Simulation summary

[HSE] beta-Ga₂O₃, Zn dopant on a Ga site next to a Si dopant on a Ga site, charge +1, spin 1/2, on the Ga site with 4 O at a mean 1.84 Å and the Ga site with 4 O at a mean 1.84 Å, about C1 symmetry, nucleus: Ga with 6 O at 1.93 to 2.07 Å, 2.03 Å from the atom with the most spin (remark: the isotropic part lacks core polarization): gallium-69 contact hyperfine constant = -48.9 MHz, axial hyperfine coupling constant b of ⁶⁹Ga (with A∥ = a + 2b) = -0.18 MHz
[HISS] corundum (Al₂O₃), H interstitial next to a C dopant on an O site, net spin 0 μB at charge +3 and 1 μB at charge +2, in a metastable form at charge +2 (remark: it has rearranged away from the named sites; one charge is never the lowest (negative U); such values missed their lab check): vertical emission energy for recombination of a conduction band electron with the defect in charge state +3 = 1.61 eV, vertical photoionization energy for electron emission from charge state +2 = 9.38 eV, vertical transition energy for radiative hole capture, initial charge state +2 = 0.07 eV, vertical excitation energy from the VBM to the defect level, initial charge state +3 = 7.83 eV
[r2SCAN molecular dynamics] amorphous SiO₂ with 4.1 Si-CH₃ per nm², recoil ejection of Si(CH3) from the surface, kick along the outward normal to the group Si(CH3) as a whole, which has 3 Si-O bonds to the surface and whose Si lies 2.25 Å below the highest atom, 1.45 nm² cell at 0 K (remark: not checked against measurements; a weaker kick already tears the group apart; a learned potential made the glass; the threshold for a recoil of one of its atoms alone could be quite different): recoil energy threshold for removal of Si as SiO = 29.8 eV
[PBEsol ΔSCF on r2SCAN+rVV10 geometries] clean monoclinic HfO₂(001) slab, C atom (in C4F4; bonded to 2 C, and to Hf of the surface) of reacted hexafluorobutadiene (split into C4F4 (on Hf and O) and 2 × F (on Hf)), coverage 0.95 per nm² (remark: its lab check passed, but had no case like this; the surface is metastable, as it has a lower form; other products may be lower; less sure, as electrons probably drifted into a level that the hole pulls down): C 1s binding energy (referenced to the vacuum level of the adsorbate-free surface, calibrated to one measured line) = 290.13 eV
[r2SCAN + one-dimensional multiphonon theory with HSE06 coupling] hexagonal GaN, N self-interstitial next to a Fe dopant on a Ga site, net spin 3 μB at charge +1 and 4 μB at charge 0, in a metastable form at charge +1 (remark: may be a broken-symmetry spin state; such values missed their lab check badly, and real capture can be far faster): direct multiphonon-emission cross section for valence-band hole capture at 300 K, q = 0 = 3.6e-17 cm²
[G0W0@ωB97X-D3(BJ)//ωB97X-D3(BJ)] gaseous HfCl3(Me-amd), name: trichloro(N,N'-dimethylacetamidinato)hafnium (remark: not checked against measurements): BE of occupied level 1 (levels counted from the highest, degeneracies grouped) = 9.0 eV, BE of occupied level 2 (levels counted from the highest, degeneracies grouped) = 10.9 eV, BE of occupied level 3 (levels counted from the highest, degeneracies grouped) = 11.1 eV, BE of occupied level 4 (levels counted from the highest, degeneracies grouped) = 11.4 eV, BE of occupied level 5 (levels counted from the highest, degeneracies grouped) = 11.8 eV, BE of occupied level 6 (levels counted from the highest, degeneracies grouped) = 12.0 eV
[HSE06 ΔSCF on r2SCAN geometries] a-InGaZnO (In:Ga:Zn = 5:1:3), Zn atom (with a share of the trapped electrons; neighbours O at 2.02, 2.02 and 2.04 Å; nearest metal In at 2.75 Å; 1.69 Å from the defect) at an O vacancy (charge 0; the missing O was bonded to 3 In and 1 Zn; nearest metals Zn at 1.7 Å, In at 2.0 Å, In at 2.2 Å, In at 2.8 Å and Zn at 3.0 Å) (remark: not checked against measurements; a learned potential made the glass; it may ionize in a larger cell): XPS chemical shift ΔE_b of the Zn 2p level relative to its mean in the defect-free film = -0.25 eV
[rev-vdW-DF2] bare Rh(111) substrate, ordered monolayer of the phosphonic acid C7H9O3P (R-PO(OH)2 → RPO3H* + ½ H2, R = benzyl), 3.22 molecules per nm², 1 per cell: average number of bonds to the surface = 2 per molecule, avg. bond length, adsorbate O to substrate Rh = 2.12 Å
[DD-RSH-CAM] ordered Hf₀.₅Zr₀.₅O₂ in P2₁, monoclinic, S dopant on an O site, an ordered alloy, on the 2a site with 2 Zr + 1 Hf + 1 O neighbours at a mean 2.21 Å: S–O nearest-neighbour bond length for charge +6 = 1.53 Å, displacement of S from the lattice site in charge state +6 = 1.44 Å
[binary-encounter-Bethe (BEB) theory on G0W0 levels//ωB97X-D3(BJ)] gaseous AlMe(nBu), name: butyl(methyl)aluminium (remark: not checked against measurements): ionization rate constant K_iz for Maxwellian electrons at T_e = 2 eV = 1e-15 m³/s, ionization rate constant K_iz for Maxwellian electrons at T_e = 3 eV = 6e-15 m³/s, ionization rate constant K_iz for Maxwellian electrons at T_e = 5 eV = 3.2e-14 m³/s, ionization rate constant K_iz for Maxwellian electrons at T_e = 10 eV = 1.5e-13 m³/s
[LAK on r2SCAN geometries] a-InGaZnO (In:Ga:Zn = 2:3:1), Ga atom (bonded to 5 O; 3.81 Å from the defect) at interstitial H (charge -1; as H on metal; nearest metals In at 1.7 Å, Zn at 2.7 Å, Zn at 2.9 Å, Ga at 3.3 Å and Ga at 3.8 Å) (remark: such values missed their lab check; a learned potential made the glass; usually not the lowest form at this charge; includes a lasting rearrangement of the glass): NQCC C_Q for Ga-71 = 7.1 MHz
[r²SCAN] zb-ZnO with 8.33% of the cations replaced by Na and 4.17% of the O sites left vacant for charge compensation, stress-free, one quasi-random Zn44Na4O46 cell (remark: not checked against measurements): energy above the wurtzite phase = 21.0 meV per formula unit